Co single atom + V_Se(top) in free-standing 1H-WSe2 monolayer | r2SCAN+rVV10 (remark: not checked against measurements) | top-to-bottom penetration barrier (E_b) from the as-landed adsorbed state 2.84 eV | permeation barrier through the sheet from the lower side, relative to the adsorption site where the atom lands 0.96 eV
one Ti atom on free-standing monolayer 1T-PtS2 with one S vacancy in the upper face | RPBE on r2SCAN+rVV10 geometries (remark: not checked against measurements; the top is a crossing of two electronic states; a trap on the path costs more to leave; from below, a trap on the path costs more to leave; assumes that the spin changes freely) | top-to-bottom penetration barrier (E_b) from the as-landed adsorbed state 2.01 eV | permeation barrier through the sheet from the lower side, relative to the adsorption site where the atom lands 0.17 eV
one Mn atom on free-standing pristine monolayer GaSe | RPBE on r2SCAN+rVV10 geometries (remark: not checked against measurements; a trap on the path costs more to leave) | penetration barrier through the sheet from the landing site 0.53 eV
Ru adatom on free-standing DV-graphene with 4 rim C atoms exchanged for N | HSE06+rVV10 on r2SCAN+rVV10 geometries (remark: not checked against measurements; leaving the opening costs more; this method shows no barrier at that structure) | penetration barrier through the sheet from the landing site -0.04 eV
one Y atom on free-standing graphene with a trivacancy | rev-vdW-DF2 on r2SCAN+rVV10 geometries (remark: not checked against measurements; leaving the opening costs more) | penetration barrier through the sheet from the landing site 0.69 eV
Bi adatom on free-standing DV-graphene with 4 rim C atoms exchanged for N | rev-vdW-DF2 on r2SCAN+rVV10 geometries (remark: not checked against measurements) | penetration barrier through the sheet from the landing site 3.68 eV
one chromium atom on free-standing graphene with a six-atom hole (one ring) whose 6 rim atoms are replaced by oxygen | r2SCAN+rVV10 (remark: not checked against measurements; the atom falls into the opening, which then holds it; leaving the opening costs more) | penetration barrier through the sheet from the landing site 0.00 eV
Ta single atom + V_S(top) in free-standing 1H-TaS2 monolayer | rev-vdW-DF2 (remark: not checked against measurements) | top-to-bottom penetration barrier (E_b) from the as-landed adsorbed state 2.04 eV | permeation barrier through the sheet from the lower side, relative to the adsorption site where the atom lands 1.72 eV
single Cu atom on suspended pristine graphene, 4% biaxial tension applied | rev-vdW-DF2 on r2SCAN+rVV10 geometries (remark: not checked against measurements) | penetration barrier through the sheet from the landing site 7.01 eV
one Ru atom on free-standing monolayer 1H-MoSe2 with two Se vacancies, one in each face and as close as they can be | HSE06+rVV10 on r2SCAN+rVV10 geometries (remark: not checked against measurements; leaving the opening costs more) | penetration barrier through the sheet from the landing site 1.35 eV
single Cd atom on freestanding pristine monolayer 1T-HfSe2 | rev-vdW-DF2 on r2SCAN+rVV10 geometries (remark: not checked against measurements; may not be converged) | penetration barrier through the sheet from the landing site 3.58 eV
1T-SnS2 monolayer, free-standing, with adjacent upper-face and lower-face S vacancies at minimum separation and one Sr atom | HSE06+rVV10 on r2SCAN+rVV10 geometries (remark: not checked against measurements; may not be converged; a trap on the path costs more to leave) | penetration barrier through the sheet from the landing site 2.26 eV
single Sn adatom on a free-standing pristine hexagonal SiO2 bilayer | HSE06+rVV10 on r2SCAN+rVV10 geometries (remark: not checked against measurements) | penetration barrier through the sheet from the landing site 1.71 eV
Zr adatom on suspended graphene with a 5-7 tilt grain boundary (misorientation angle 21.8°) | HSE06+rVV10 on r2SCAN+rVV10 geometries (remark: not checked against measurements) | penetration barrier through the sheet from the landing site 5.74 eV
one Zr atom on free-standing pristine monolayer 1H-MoS2 | RPBE on r2SCAN+rVV10 geometries (remark: not checked against measurements; a trap on the path costs more to leave) | penetration barrier through the sheet from the landing site 2.90 eV
one Ta atom on free-standing monolayer 1H-WS2 with O in place of one S of the upper face | RPBE on r2SCAN+rVV10 geometries (remark: not checked against measurements; a trap on the path costs more to leave; from below, a trap on the path costs more to leave) | top-to-bottom penetration barrier (E_b) from the as-landed adsorbed state 3.16 eV | permeation barrier through the sheet from the lower side, relative to the adsorption site where the atom lands 2.05 eV
single Mg atom on suspended single-layer InSe with one V_Se in the top face | rev-vdW-DF2 on r2SCAN+rVV10 geometries (remark: not checked against measurements; a trap on the path costs more to leave; from below, a trap on the path costs more to leave; leaving the opening costs more) | top-to-bottom penetration barrier (E_b) from the as-landed adsorbed state 0.64 eV | permeation barrier through the sheet from the lower side, relative to the adsorption site where the atom lands 0.87 eV
single Pd atom on freestanding 1H-phase MoS2 monolayer with both S atoms removed from each of two neighbouring columns | rev-vdW-DF2 on r2SCAN+rVV10 geometries (remark: not checked against measurements) | penetration barrier through the sheet from the landing site 2.52 eV
one nickel adatom on free-standing graphene bearing a Stone-Wales defect | RPBE on r2SCAN+rVV10 geometries (remark: not checked against measurements) | penetration barrier through the sheet from the landing site 3.24 eV
Zn single atom + V_S(top) in free-standing 1H-NbS2 monolayer | r2SCAN+rVV10 on rev-vdW-DF2 geometries (remark: not checked against measurements; from below, a trap on the path costs more to leave; noisy, as this method makes the sheet falsely magnetic) | top-to-bottom penetration barrier (E_b) from the as-landed adsorbed state 2.69 eV | permeation barrier through the sheet from the lower side, relative to the adsorption site where the atom lands 2.16 eV
one Au adatom on free-standing monolayer 1H-MoS2 with a 21.8° pentagon-heptagon tilt boundary containing S-S bonds | RPBE on r2SCAN+rVV10 geometries (remark: not checked against measurements; a trap on the path costs more to leave) | penetration barrier through the sheet from the landing site 0.94 eV
W single atom + V_Se(top) in free-standing 1H-WSe2 monolayer | HSE06+rVV10 on r2SCAN+rVV10 geometries (remark: not checked against measurements; from below, a trap on the path costs more to leave; assumes that the spin changes freely) | top-to-bottom penetration barrier (E_b) from the as-landed adsorbed state 4.00 eV | permeation barrier through the sheet from the lower side, relative to the adsorption site where the atom lands 0.38 eV
one strontium atom on a free-standing graphene sheet with a four-atom vacancy (a carbon atom and its three bonded neighbours removed) | rev-vdW-DF2 on r2SCAN+rVV10 geometries (remark: not checked against measurements; leaving the opening costs more) | penetration barrier through the sheet from the landing site 2.12 eV
one Re atom on free-standing monolayer 1H-MoS2 with a 21.8° tilt boundary of pentagons and heptagons, with Mo-Mo bonds | r2SCAN+rVV10 (remark: not checked against measurements; the saddle is unconfirmed; leaving the opening costs more) | penetration barrier through the sheet from the landing site 0.75 eV
Li single atom on free-standing 1L 1T-PtSe2 with one V_Pt | r2SCAN+rVV10 (remark: not checked against measurements; a trap on the path costs more to leave) | top-to-bottom penetration barrier (E_b) from the as-landed adsorbed state 0.54 eV | permeation barrier through the sheet from the lower side, relative to the adsorption site where the atom lands 0.88 eV
one Mn atom on free-standing pristine monolayer 1H-TaS2 | RPBE on rev-vdW-DF2 geometries (remark: not checked against measurements; assumes that the spin changes freely) | penetration barrier through the sheet from the landing site 3.31 eV
1T-TiS2 monolayer, free-standing, with adjacent upper-face and lower-face S vacancies at minimum separation and one In atom | rev-vdW-DF2 on r2SCAN+rVV10 geometries (remark: not checked against measurements; the empty opening is metastable; assumes that the spin changes freely) | penetration barrier through the sheet from the landing site 1.79 eV
one Mg atom on free-standing pristine monolayer GaS | rev-vdW-DF2 on r2SCAN+rVV10 geometries (remark: not checked against measurements) | penetration barrier through the sheet from the landing site 2.08 eV
one Sb atom on free-standing graphene with a single C vacancy whose 3 rim atoms are replaced by N | r2SCAN+rVV10 (remark: not checked against measurements; assumes that the spin changes freely) | penetration barrier through the sheet from the landing site 4.54 eV
Ti single atom on a free-standing 1H-MoSe2 monolayer with a single O-for-Se substitution in the top Se layer | r2SCAN+rVV10 (remark: not checked against measurements; from below, a trap on the path costs more to leave; assumes that the spin changes freely) | top-to-bottom penetration barrier (E_b) from the as-landed adsorbed state 1.28 eV | permeation barrier through the sheet from the lower side, relative to the adsorption site where the atom lands 0.40 eV
Au single atom on a free-standing 1H-WS2 monolayer with a single O-for-S substitution in the top S layer | HSE06+rVV10 on r2SCAN+rVV10 geometries (remark: not checked against measurements; a trap on the path costs more to leave) | top-to-bottom penetration barrier (E_b) from the as-landed adsorbed state 6.30 eV | permeation barrier through the sheet from the lower side, relative to the adsorption site where the atom lands 6.51 eV
one Ir atom on free-standing monolayer 1H-MoSe2 with a vacancy of one Mo and three of its Se neighbours (cut from the upper face) | RPBE on r2SCAN+rVV10 geometries (remark: not checked against measurements; the top is a crossing of two electronic states; leaving the opening costs more) | top-to-bottom penetration barrier (E_b) from the as-landed adsorbed state 0.12 eV | permeation barrier through the sheet from the lower side, relative to the adsorption site where the atom lands 0.05 eV